At the HSE06 hybrid DFT level, trigonal Ga$_3$NAs$_2$ (space group P3m1, #156) shows a density of states within about 0.4 eV of the Fermi level of 0.051 states/eV per atom.
According to DFT (PBEsol), rhombohedral Co$_3$W (space group R-3m, #166) has a density of states within about 0.4 eV of the Fermi level of 0.835 states/eV per atom, a spin polarisation near the Fermi level of -5.31 % and a largest spin moment on one atom of 0.268 μB.
At the r2SCAN meta-GGA level, trigonal GaCrZrC (space group P3m1, #156) shows a density of states within about 0.4 eV of the Fermi level of 0.368 states/eV per atom, a spin polarisation near the Fermi level of 18.91 % and a largest spin moment on one atom of 2.078 μB.
According to HSE06 hybrid DFT, orthorhombic Al$_2$Rh$_3$IrW$_2$ (space group Fmm2, #42) has a density of states within about 0.4 eV of the Fermi level of 0.219 states/eV per atom.
According to SG4, monoclinic Al$_3$Ga$_2$O$_8$ (space group C2/m, #12) (uniaxially strained by -1% along [100]) has a density of states within about 0.4 eV of the Fermi level of 0.386 states/eV per atom.
According to vdW-DF3-opt2, trigonal GeSi$_{10}$C$_5$ (space group P3m1, #156) (P = 4 GPa) has a density of states within about 0.4 eV of the Fermi level of 0.262 states/eV per atom.
According to r2SCAN+rVV10, cubic Sn$_4$Pt$_3$Ni$_5$Zr$_4$ (space group P-43m, #215) has a density of states within about 0.4 eV of the Fermi level of 0.547 states/eV per atom.
At the HSE06 hybrid DFT level, orthorhombic Pd$_4$Co$_2$Fe$_2$As$_3$P (space group Fmm2, #42) (+1.2% [010]/[001] shear strain) shows a density of states within about 0.4 eV of the Fermi level of 0.397 states/eV per atom, an energy relative to the unstrained cell of 0.242 meV/atom and a shear stress of 0.473 GPa.
At the r2SCAN meta-GGA level, orthorhombic Ni$_3$Co$_2$Si$_{10}$ (space group Immm, #71) (ε$_{biax}$ = +2.4% in the (001) plane, all other strains zero) shows a density of states within about 0.4 eV of the Fermi level of 0.174 states/eV per atom, an energy relative to the unstrained cell of 18.45 meV/atom and a mean in-plane stress, positive in tension of 9.220 GPa.
According to DFT (PBEsol), monoclinic PdZr$_3$Si$_3$ (space group C2/m, #12) has a density of states within about 0.4 eV of the Fermi level of 0.451 states/eV per atom.
At the TPSS level, hexagonal Mo$_3$ZrHf$_2$N$_6$ (space group P-62m, #189) shows a density of states within about 0.4 eV of the Fermi level of 0.304 states/eV per atom.
According to vdW-DF3-opt1, Sr3Zn6Ga3PbGe2 (space group Fmm2) has a density of states within about 0.4 eV of the Fermi level of 0.271 states/eV per atom.
According to DFT (PBEsol), monoclinic CoZn$_2$ (space group C2/m, #12) (remark: doubtful: it relaxed to a cell whose proportions differ from the given one's by over 8%) has a density of states within about 0.4 eV of the Fermi level of 0.820 states/eV per atom.
At the BEEF-vdW level, orthorhombic Ir$_3$Ru$_3$ZrHf$_2$Sc$_3$ (space group Imm2, #44) ((010) biaxial strain, ε = -2.25%) shows a density of states within about 0.4 eV of the Fermi level of 0.334 states/eV per atom.
At the r2SCAN meta-GGA level, tetragonal AlAg$_5$Mn (space group P4/mmm, #123) shows a density of states within about 0.4 eV of the Fermi level of 0.337 states/eV per atom, a highest zone-centre vibration of the computed cell of 280.9 cm⁻¹ and a largest spin moment on one atom of 4.536 μB.
According to DFT-LDA, triclinic Au$_3$AgO$_4$ (space group P1, #1) has a density of states within about 0.4 eV of the Fermi level of 0.259 states/eV per atom.
According to WC, cubic Ni$_5$CoS$_8$ (space group F-43m, #216) has a density of states within about 0.4 eV of the Fermi level of 0.593 states/eV per atom.
At the DFT (PBEsol) level, rhombohedral GaIrV$_3$Te$_8$ (space group R3m, #160) shows a density of states within about 0.4 eV of the Fermi level of 0.538 states/eV per atom, a spin polarisation near the Fermi level of -23.34 % and a largest spin moment on one atom of 0.516 μB.
According to DFT-LDA, hexagonal Fe$_3$LaGe$_2$ (space group P6$_3$/mmc, #194) (spin-polarized, FM) has a density of states within about 0.4 eV of the Fermi level of 0.948 states/eV per atom and a spin polarisation near the Fermi level of -29.65 %.
At the DFT (PBEsol) level, Fe5Pt4 (space group I4/mmm) (spins ferromagnetic) shows a density of states within about 0.4 eV of the Fermi level of 1.070 states/eV per atom, a spin polarisation near the Fermi level of -33.41 % and a largest spin moment on one atom of 2.741 μB.
According to TM, RuCo2CuRh2Al6 (space group Pmm2) has a density of states within about 0.4 eV of the Fermi level of 0.384 states/eV per atom.
According to MS-B86bl, cubic Nb$_{15}$Ti (space group Pm-3m, #221) has a density of states within about 0.4 eV of the Fermi level of 1.453 states/eV per atom.
At the MS2 level, tetragonal Nb$_4$O$_5$ (space group P4$_2$/nmc, #137) (ε$_{biax}$ = +2.4% in the (100) plane, all other strains zero) shows a density of states within about 0.4 eV of the Fermi level of 0.348 states/eV per atom.
At the SOGGA level, tetragonal Cu$_4$S$_3$ (space group I4$_1$/amd, #141) shows a density of states within about 0.4 eV of the Fermi level of 0.413 states/eV per atom.